V3Si4O10F2 (C2/m) by hybrid DFT (HSE06) → calculated E_g^dir 3.80 eV
TiN2O6 (P-31c) by r2SCAN+U+rVV10 → magnetization M 0.00 μ_B/atom
GaCr3Ti3Ge2 (Pnma) by DFT (r2SCAN) → formation energy -0.37 eV/atom
AlCoCu4Li2Cs4F24 (P2/m) by r2SCAN+U → density ρ 4.31 g/cm³, formation energy ΔE_cp relative to the most competing phases -2 meV per atom
Fe3Rh4Ga (P42/mmc) by DFT (r2SCAN) → E(lowest non-altermagnetic order) − E(lowest altermagnetic order) -42.6 meV per magnetic atom
Mn2SnSiO6 (Pnma) by r2SCAN+U+rVV10 → maximum atomic magnetic moment μ_max 4.06 μ_B, magnetization 0.00 T, energy gain of the FM state over the most stable alternative spin configuration -33 meV per magnetic atom
Mg7Mn2V3O12 (P-1) by r2SCAN+U → maximum atomic magnetic moment μ_max 4.19 μ_B, magnetization 0.00 T, energy gain of the FM state over the most stable alternative spin configuration -143 meV per magnetic atom
NdTcAsO (P4/nmm) by DFT (r2SCAN) → cell volume per atom 17.8 Å3/atom
MgY2O4 (C2/m) by DFT (r2SCAN) → calculated E_g^dir 4.52 eV
SrCu2Sn2Bi4 (P1) by DFT (r2SCAN) → cell volume per atom 30.0 Å3/atom
TaHfN3 (Pnma) by DFT (r2SCAN) → density ρ 11.70 g/cm³, atomization energy per atom 7.24 eV/atom
Sb2Po2Se (R-3m) by r2SCAN+rVV10 → modulus of rigidity 20 GPa, modulus of elasticity 50 GPa
Zr2O9N2 (C2/m) by r2SCAN+rVV10 → magnetization M 0.00 μ_B/atom
ZrRhCoTe6 (P-3m1) by r2SCAN+rVV10 → cell volume per atom 25.6 Å3/atom
Sc2MgNa2Te5 (C2/m) by r2SCAN+rVV10 → cell volume per atom 27.9 Å3/atom
MoTe (C2/m) by r2SCAN+rVV10 → magnetization M 0.00 μ_B/atom